DFT results

Experimentally, Rh (fcc, Fm-3m) has a shear modulus of 147 GPa (298 K, annealed) and a Young's modulus of 380 GPa (298 K, annealed). When Rh in Fd-3m is calculated with PBE, the N(E) within ~0.2 eV of EF is 2.024 states/eV per atom, the spin polarization near the Fermi level is -1.08 %, the Hill-averaged shear modulus GH is 77.65 GPa, the modulus of elasticity (Hill average) is 206.1 GPa, the C11 is 279.7 GPa and the C12 is 157.6 GPa.
When LaLuTa₂O₈ (lanthanum lutetium tantalum oxide) in #5 (-3.6% (100) biaxial strain) is calculated with PBEsol (remark: doubtful), the hole effective mass (harmonic mean over directions) is 1.978 m0.
When ordered Ga₀.₅Al₀.₅As₀.₅Sb₀.₅ in #160 is calculated with PET-OMat-S (machine-learned potential), the C44 is 28.37 GPa.
We ran PBE on TaNbO5 in Pmm2 (-2% uniaxial strain along [001]) and found that its calculated electronic band gap is 1.84 eV.
When Ca₆N₂PAs in #123 is calculated with PET-OMat-S (machine-learned potential), the Hill-averaged shear modulus GH is 53.28 GPa, the modulus of elasticity (Hill average) is 124.2 GPa, the C11 is 142.9 GPa, the C12 is 21.40 GPa, the C13 is 21.27 GPa and the C33 is 143.3 GPa.
When In2TeS in Fmmm is calculated with PET-MAD-S 1.6 (machine-learned potential), the ΔEf is -0.47 eV atom⁻¹.
We ran r²SCAN on La₂FeAlO₆ (lanthanum iron aluminum oxide) in #225 and found that its average volume per atom is 11.4 Å³ per atom.
We ran r²SCAN on Cu₆SeS₅ in #156 (P = 1.5 GPa) and found that its N(E) within ~0.4 eV of EF is 0.299 states/eV per atom.